Computed values

When the N_S defect in β-GaS in P63/mmc, no. 194 is calculated with r2SCAN+rVV10 with HSE06 band edges, the zero-phonon line (ZPL) for electron capture at q = 0 is 1.82 eV, the E_rel (e⁻ capture at q = 0) is 0.24 eV, the average phonon energy ⟨ħω⟩ for electron trapping at a defect of charge 0 is 33 meV, the S (Huang–Rhys, lower bound) for e⁻ capture at q = 0 is 7.2, the classical electron capture barrier ΔE_b (initial charge 0) is 2.66 eV and the PL peak position for radiative electron capture by the 0 charge state is 1.59 eV.